Formula, Symmetry, Case, Functional, Remark, Result
Mn-Co-Al compound MnCo₂Al, No. 225, "copper-on-cobalt substitution, x_Cu = 25%", HSE06, -, D(E) averaged from about 0.4 eV below to about 0.4 eV above EF 0.375 states/eV per atom; spin polarization near the Fermi level -27.21 %; total spin magnetic moment of the cell 11.5 Bohr magnetons; maximum local spin moment 3.845 Bohr magnetons
CaRhSiN, No. 129, "neutral nitrogen on the silicon site, 32-atom supercell", optPBE-vdW, -, D(E) averaged from about 0.4 eV below to about 0.4 eV above EF 0.183 states/eV per atom
hafnium titanium carbide HfTi₄C₅, No. 87, "neutral vacant hafnium site, 40-atom supercell", TM, -, D(E) averaged from about 0.4 eV below to about 0.4 eV above EF 0.230 states/eV per atom
BaNbP₂O₈, No. 164, "tin-on-phosphorus substitution, 1 in every 6 substituted", optB88-vdW, -, D(E) averaged from about 0.4 eV below to about 0.4 eV above EF 0.011 states/eV per atom
LaCo2B2, I4/mmm, "neutral O interstitial, 25-atom cell", PBEsol, -, D(E) averaged from about 0.4 eV below to about 0.4 eV above EF 0.391 states/eV per atom
gadolinium platinum germanide GdPt₂Ge₂, No. 129, -, r2SCAN, -, D(E) averaged from about 0.4 eV below to about 0.4 eV above EF 0.483 states/eV per atom; spin polarization near the Fermi level -5.44 %; maximum local spin moment 6.828 Bohr magnetons
Mo-Pd-Zn compound MoPd₆Zn, No. 123, -, GAM, -, D(E) averaged from about 0.4 eV below to about 0.4 eV above EF 0.651 states/eV per atom
Sr-Pd-Zn-Ga compound Sr₂PdZn₃Ga₄, No. 21, -, HSE06, -, D(E) averaged from about 0.4 eV below to about 0.4 eV above EF 0.343 states/eV per atom
La-Co-Zn compound LaCo₂Zn₅, No. 71, "neutral vacant lanthanum site, 32-atom supercell", r2SCAN, -, D(E) averaged from about 0.4 eV below to about 0.4 eV above EF 0.637 states/eV per atom
Ca3Mg3In8, C2/m, -, HISS, -, D(E) averaged from about 0.4 eV below to about 0.4 eV above EF 0.283 states/eV per atom
Ta₂CN, No. 187, "sulfur-on-carbon substitution, 1 in every 8 substituted", vdW-DF-cx, -, D(E) averaged from about 0.4 eV below to about 0.4 eV above EF 0.441 states/eV per atom
MnFe₄B₂P, No. 69, "selenium-on-phosphorus substitution, 1 in every 4 substituted", HSE06, -, D(E) averaged from about 0.4 eV below to about 0.4 eV above EF 0.293 states/eV per atom; spin polarization near the Fermi level -27.43 %; total spin magnetic moment of the cell 49.25 Bohr magnetons; maximum local spin moment 3.094 Bohr magnetons
Ti-Ir-Au compound TiIrAu, No. 12, "nickel-on-iridium substitution, 1 in every 12 substituted", r2SCAN, -, D(E) averaged from about 0.4 eV below to about 0.4 eV above EF 0.555 states/eV per atom
Y2AuZn, P4/mmm, "neutral Y-on-Zn antisite, 32-atom cell", HSE06, -, D(E) averaged from about 0.4 eV below to about 0.4 eV above EF 0.591 states/eV per atom
Ag2V3S6Te, P-62m, -, SG4, -, D(E) averaged from about 0.4 eV below to about 0.4 eV above EF 0.448 states/eV per atom
Sr4InAu3N4, I4mm, -, rMS-RPBEl, -, D(E) averaged from about 0.4 eV below to about 0.4 eV above EF 0.687 states/eV per atom
titanium telluride TiTe, No. 62, "chlorine-on-tellurium substitution, 1 in every 16 substituted", PBEsol, -, D(E) averaged from about 0.4 eV below to about 0.4 eV above EF 0.719 states/eV per atom
tantalum tungsten nitride Ta₂WN₃, No. 187, "neutral vacant nitrogen site (next to 3 Ta and 3 W), 24-atom supercell", HSE06, -, D(E) averaged from about 0.4 eV below to about 0.4 eV above EF 0.158 states/eV per atom
RuIr2Co9, P-6m2, "Fe substituting for Co (site 5 of 5), 11.1% Fe", HSE06, "doubtful: the cells may be in different spin or electronic states, so their differences needn't come from the stated change", D(E) averaged from about 0.4 eV below to about 0.4 eV above EF 0.487 states/eV per atom; spin polarization near the Fermi level -22.07 %; total spin magnetic moment of the cell 18.37 Bohr magnetons
strontium magnesium palladium antimonide Sr₂MgPd₄Sb₃, No. 115, "bismuth-on-antimony substitution (5-fold site), x_Bi = 6.67%", EV93, -, D(E) averaged from about 0.4 eV below to about 0.4 eV above EF 0.435 states/eV per atom
hafnium titanium nitride Hf₅TiN₅, No. 12, "neutral vacant nitrogen site (site 1 of 3), 33-atom supercell", BEEF-vdW, -, D(E) averaged from about 0.4 eV below to about 0.4 eV above EF 0.432 states/eV per atom
magnesium copper oxide MgCu₂O₄, No. 74, "nitrogen-on-oxygen substitution (next to 2 Cu and 2 Mg), x_N = 12.5%", r2SCAN, "doubtful: the run may have ended in a false, metastable or unconverged electronic or spin state", D(E) averaged from about 0.4 eV below to about 0.4 eV above EF 0.603 states/eV per atom; spin polarization near the Fermi level -11.73 %; total spin magnetic moment of the cell 1.925 Bohr magnetons; maximum local spin moment 0.595 Bohr magnetons
1T-TiTe₂, -, "selenium-on-tellurium substitution, 1 in every 18 substituted", BEEF-vdW, -, D(E) averaged from about 0.4 eV below to about 0.4 eV above EF 0.541 states/eV per atom
Zr-Pd-Bi compound Zr₆PdBi₂, No. 157, "lead-on-bismuth substitution, 1 in every 6 substituted", r2SCAN, -, D(E) averaged from about 0.4 eV below to about 0.4 eV above EF 0.726 states/eV per atom